Calculated properties

formula & symmetry & theory & remark & result \\
\hline
Cu₂Al₂SeTe₃ & #5 & DFT (PBEsol) & - & harmonic mean of the directional hole effective masses 0.244 mₑ; Hill-averaged shear modulus G_H 26.45 GPa; modulus of elasticity (Hill average) 69.34 GPa; Voigt-Reuss-Hill Poisson ratio ν_VRH 0.311; isotropic aggregate V_P 4.279 km s⁻¹; aggregate shear-wave velocity V_S 2.241 km s⁻¹ \\
magnesium zinc mercury oxide Mg₃ZnHg₂O₆ & #6 & DFT (PBEsol) & doubtful & harmonic mean of the directional hole effective masses 1.918 mₑ \\
Ge₄F₄I₃Br & #8 & r2SCAN+rVV10 & - & harmonic mean of the directional hole effective masses 1.885 mₑ; highest Γ-point phonon frequency of the simulation cell 504.3 1/cm \\
Li₂TlAsSe₄ & #121 & MVS & doubtful & harmonic mean of the directional hole effective masses 0.698 mₑ \\
TlClBr2 & P1 & SOGGA11 & doubtful & harmonic mean of the directional hole effective masses 2.301 mₑ \\
Mg₃GeSe₄ & #121 & r2SCAN+D3(BJ) & - & harmonic mean of the directional hole effective masses 0.759 mₑ \\
calcium lanthanum iron oxide Ca₂LaFeO₆ & #225 & DFT (PBEsol) & not the ground state; doubtful & harmonic mean of the directional hole effective masses 1.884 mₑ \\
TePI & P3m1 & TASK & - & harmonic mean of the directional hole effective masses 0.434 mₑ \\
silver lead bromide Ag₂PbBr₄ & #12 & DFT (PBEsol) & - & harmonic mean of the directional hole effective masses 1.637 mₑ \\
magnesium cadmium mercury telluride Mg₂Cd₃HgTe₆ & #156 & mBEEF & - & harmonic mean of the directional hole effective masses 0.204 mₑ \\
strontium monoaluminate (SrAl₂O₄) & #11 & DFT (PBEsol) & doubtful & harmonic mean of the directional hole effective masses 1.032 mₑ \\
Mg2CdZnTe4 & P-4m2 & DFT (PBEsol) & - & harmonic mean of the directional hole effective masses 0.292 mₑ; Hill-averaged shear modulus G_H 14.16 GPa; modulus of elasticity (Hill average) 38.03 GPa; C11 63.67 GPa; C12 22.52 GPa \\
cesium rhodium fluoride Cs₂RhF₅ & #123 & HSE06 hybrid DFT & doubtful & harmonic mean of the directional hole effective masses 6.897 mₑ \\
Ca4PAsI2 & P2/m & HSE06 hybrid DFT & - & harmonic mean of the directional hole effective masses 0.662 mₑ; Hill-averaged shear modulus G_H 21.12 GPa; modulus of elasticity (Hill average) 52.38 GPa; Voigt-Reuss-Hill Poisson ratio ν_VRH 0.240; isotropic aggregate V_P 4.182 km s⁻¹; aggregate shear-wave velocity V_S 2.445 km s⁻¹ \\
rubidium gallium hydride Rb₃GaH₆ & #225 & DFT (PBEsol) & doubtful & harmonic mean of the directional hole effective masses 1.484 mₑ \\
BaSr₅SPo₃Te₂ & #8 & DFT (PBEsol) & - & harmonic mean of the directional hole effective masses 0.321 mₑ; Hill-averaged shear modulus G_H 20.90 GPa; modulus of elasticity (Hill average) 52.26 GPa; Voigt-Reuss-Hill Poisson ratio ν_VRH 0.250; isotropic aggregate V_P 3.330 km s⁻¹ \\
PbMg₂S₂Se & #36 & OFR2 & - & harmonic mean of the directional hole effective masses 1.364 mₑ \\
strontium scandium indium oxide Sr₂Sc₃InO₈ & #8 & DFT (PBEsol) & doubtful & harmonic mean of the directional hole effective masses 1.371 mₑ \\
ordered Hg₀.₂Zn₀.₈Te & #160 & AM05 & - & harmonic mean of the directional hole effective masses 0.138 mₑ \\
MgAl₂SiO₆ & #148 & r2SCAN+D3(BJ) & - & harmonic mean of the directional hole effective masses 1.951 mₑ \\
magnesium gallium selenide (MgGa₂Se₄) & #111 & rMGGAC & doubtful: the run may have ended in a false, metastable or unconverged electronic or spin state & harmonic mean of the directional hole effective masses 0.965 mₑ \\
CuAgAl₂Se₂Te₂ & #1 & DFT (PBEsol) & - & harmonic mean of the directional hole effective masses 0.262 mₑ; Hill-averaged shear modulus G_H 22.24 GPa; modulus of elasticity (Hill average) 59.35 GPa; highest Γ-point phonon frequency of the simulation cell 346.5 1/cm; mixing energy relative to CuAlSeTe and AgAlSeTe in the Cc structure 6.307 meV/atom; Voigt-Reuss-Hill Poisson ratio ν_VRH 0.335 \\
PtSiS₃ & #12 & DFT-LDA & - & harmonic mean of the directional hole effective masses 0.971 mₑ \\
AgAsCO & #11 & MS0 & - & harmonic mean of the directional hole effective masses 0.461 mₑ \\
Ag₄Sn₂S₂Te₃Se & #1 & HISS & - & harmonic mean of the directional hole effective masses 1.006 mₑ; mixing energy relative to Ag₂SnSSe₂ and Ag₂SnSTe₂ in the Cmc21 structure 2.409 meV/atom \\
GeBiO₂I & #107 & DFT (PBEsol) & - & harmonic mean of the directional hole effective masses 1.305 mₑ; optical transition energy (median) 4.772 eV \\
potassium lithium zinc oxide KLiZnO₂ & #156 & r2SCAN meta-GGA & - & harmonic mean of the directional hole effective masses 1.307 mₑ \\
hafnium zirconium tin oxide HfZrSn₂O₈ & #71 & r2SCAN+D3(BJ)-ATM & - & harmonic mean of the directional hole effective masses 1.712 mₑ; highest Γ-point phonon frequency of the simulation cell 777.2 1/cm; mixing energy relative to HfSnO₄ and ZrSnO₄ in the Cmmm structure 0.105 meV/atom \\
Ga₆Se₅S & #8 & DFT-LDA & - & harmonic mean of the directional hole effective masses 0.199 mₑ; mixing energy relative to GaS and GaSe in the R3̄m structure 2.028 meV/atom \\
half-Heusler TiIrAs & F-43m & AM05 & - & harmonic mean of the directional hole effective masses 0.394 mₑ \\
barium titanium platinum oxide Ba₂TiPtO₆ & #225 & mBJ & doubtful & harmonic mean of the directional hole effective masses 2.367 mₑ \\
magnesium cadmium zinc telluride MgCdZnTe₃ & #160 & DFT (PBEsol) & - & harmonic mean of the directional hole effective masses 0.238 mₑ; Hill-averaged shear modulus G_H 14.64 GPa; modulus of elasticity (Hill average) 39.28 GPa; C11 61.35 GPa; C12 31.72 GPa \\